crystal	symmetry	theory	result
Mg3TiRh4	R-3m	HSE06	density of states within about 0.2 eV of the Fermi level 0.341 states/eV per atom
Hf3ZrC	No. 221	PET-OMAD-S (machine-learned potential)	shear modulus (Hill average) 67.12 GPa; Young's modulus (Hill average) 172.4 GPa; elastic constant C11 227.0 GPa; elastic constant C12 85.96 GPa; elastic constant C44 64.94 GPa; Poisson's ratio (Hill average) 0.284